{"compound": "K₄CsClI₄", "space_group": "Immm", "method": "optB86b-vdW", "remark": "doubtful: it includes the strain energy of another functional's geometry", "formation energy referenced to the Immm phases of Cs₅ClI₄ and K₅ClI₄ [meV per atom]": 7.713}